When Pd8SiS (P-4, No. 81) (wavelength: 633, thickness: 10) is calculated with PBEsol, from the optical spectrum, the plasma frequency of the conduction electrons is 2.85 eV.
We ran r2SCAN+rVV10 on CaGeTe2 (R-3m, No. 166) and found that its frequency of the lowest-lying optical mode is 52 cm^-1 and its ω_max(Γ) with LO–TO splitting is 226 cm^-1.